Calculated properties

Crystal  Space group  Functional  Remark  Result
Bi3SbO2S4  Cm, no. 8  r²SCAN+D3(BJ)-ATM  doubtful: it includes the strain energy of another functional's geometry  enthalpy of formation -0.75 eV atom⁻¹
Lu2WO6  I-42m  PBEsol  -  bulk elastic modulus 143 GPa